Simulation summary

Calculations on the etch step (*Si)SiH3 + HF(g) + H2O(g) → *SiH + H2O(g) + SiH3F(g) (HF breaking the last Si-Si back bond, with H2O as the proton's relay) on H-terminated Si(111) (one H per surface Si atom) (1.15 nm² surface cell) with RPBE//r²SCAN+rVV10 (remark: r2SCAN+rVV10 missed its lab check on barriers) yield an activation energy from the adsorbed state of 1.52 eV, a TS energy relative to isolated reactants of 1.27 eV and a backward barrier from the surface-bound products of 2.18 eV.

Calculations on hexagonal ZrNiGa (P-62m, hexagonal) with DFT (r2SCAN) (remark: not checked against measurements; the lattice has imaginary phonons at 295 K in one or more functionals) yield a Zr s contribution to the projected density of states at the Fermi level of 3 %, a Zr p contribution to the projected density of states at the Fermi level of 3 %, a Zr d-state weight in the summed PDOS at E_F of 45 %, a Ni s contribution to the projected density of states at the Fermi level of 1 %, a Ni p contribution to the projected density of states at the Fermi level of 4 % and a Ni d-state weight in the summed PDOS at E_F of 28 %.

Calculations on the reaction O-H* + RuCp2 → O-Ru(C5H5)* + CpH (RuCp2 = bis(cyclopentadienyl)ruthenium) at a full inhibitor layer of trimethoxy(propyl)silane (bound by Si(nPr)(OMe)3 + H* → SiC5H13O2* + CH4O; 2.8 per nm²) on amorphous SiO2 with 4.1 OH per nm² (1.45 nm² cell) with rev-vdW-DF2//r²SCAN+rVV10 (remark: not checked against measurements; from a constrained structure, not a true saddle; one patch of a glass that a learned potential made; the slab has a lower form) yield an E_TS relative to the separated reactants of 5.22 eV, an activation barrier from the adsorbed state of 5.70 eV and a change in transition-state energy on inhibition, inhibited minus uninhibited, most favourable site on each surface of 4.57 eV.

With RPBE, we obtain for cubic boron arsenide (F-43m, cubic) (tensile axis ∥ [110], all other σ_ij = 0) a true stress at 15% elongation of 26.2 GPa, a true stress at 17.5% elongation of 27.9 GPa, a true stress at 20% elongation of 29.1 GPa, a true stress at 22.5% elongation of 29.7 GPa, a true stress at 25% elongation of 29.7 GPa and a true stress at 27.5% elongation of 29.2 GPa.

Calculations on substitutional zinc on the zirconium site (ZnZr) in tetragonal zirconia (P42/nmc, tetragonal) with r²SCAN with HSE06 band edges (remark: a further charge may be stable) yield a maximum stable charge state, q_max of 3 e and a lowest stable charge state of -2 e.

With r²SCAN+rVV10//rev-vdW-DF2, we obtain for the reaction CH3CH(CH3)O* → CH3C(CH3)O* + H* on Mo(110) (remark: not checked against measurements) a ΔE_rxn (species adsorbed separately) of -0.02 eV.

Calculations on (benzene)(1,3-cyclohexadiene)ruthenium adsorbed on hydroxylated α-Al2O3(0001), with 15.3 bridging OH per nm² (undissociated, 0.73 molecules/nm²) with r²SCAN+rVV10 (remark: not checked against measurements) yield a ΔE_ads (negative means binding) of -0.84 eV.

Calculations on the reaction Be (adatom) + In (top layer) → Be (top layer) + In (adatom) (an adatom's exchange into the top layer) on adsorbate-free InN(10-10) (1.61 nm² surface cell) with RPBE//r²SCAN+rVV10 (remark: not checked against measurements; a carrier lies partly on the slab's underside) yield a reaction energy of -1.74 eV.

With ωB97M-V/SMD//B3LYP-D4, we obtain for the reaction of Si(OH)3-OH with HCl in water that breaks the Si-O bond (microsolvated by 3 additional waters, 1 M etchant with its components preassociated, direct no-adduct channel other than the lowest identified) (remark: this method missed its lab check) a maximum Gibbs energy rise from the reactants or any minimum to a later transition state at 25 °C of 71.9 kJ/mol.

Calculations on substitutional vanadium on the carbon site in 4H-silicon carbide (P63mc, hexagonal) (4H structure, vanadium shifted off the quasicubic carbon site to an interstitial-like position next to the vacancy, 1×10²⁰ defects per cm³ in the +3 charge state, ignoring scattering by free carriers) with HSE06 (partly with r²SCAN force constants) + T-matrix and Boltzmann transport (remark: the same calculation in r2SCAN missed its lab check on dopants that give free carriers; the defect's scattering is probably a little low; from a small supercell, whose images affect the defect strongly) yield an average inverse relaxation time for phonon-defect scattering at 2 THz (force-constant change ΔK only) of 0.53 ns⁻¹, an average inverse relaxation time for phonon-defect scattering at 3 THz (force-constant change ΔK only) of 4.2 ns⁻¹, an average inverse relaxation time for phonon-defect scattering at 4 THz (force-constant change ΔK only) of 35 ns⁻¹, an average inverse relaxation time for phonon-defect scattering at 6 THz (force-constant change ΔK only) of 130 ns⁻¹, an average inverse relaxation time for phonon-defect scattering at 8 THz (force-constant change ΔK only) of 190 ns⁻¹ and an average inverse relaxation time for phonon-defect scattering at 12 THz (force-constant change ΔK only) of 230 ns⁻¹.

Calculations on a neutral N atom interacting with a neutral Pb atom in vacuum (lowest state found, referenced to the free atoms) with scalar-relativistic MP2 (remark: not checked against measurements) yield an interaction energy ΔE_int at 0.7 Å of 303.0 eV.

With transition-state theory on r²SCAN+rVV10 (no better than guessing on published processes), we obtain for the initial uptake of (cyclopentadienyl)tris(dimethylamido)hafnium after the inhibitor trimethoxy(propyl)silane (100 Pa; a layer with a one-molecule gap in each cell wherever it stays) on bare W(110) as against amorphous SiO2 with 4.1 × 10¹⁴ OH/cm² (precursor pressure at the surface 10 Pa) (remark: this method missed its lab check on sticking probabilities; first steps on ideal surfaces, not a film's selectivity; one patch of a glass that a learned potential made; the slab has a lower form; this approach missed its lab check on selectivity) a log10(R_W(110)/R_SiO2) for uptake at 150 °C of 0.0.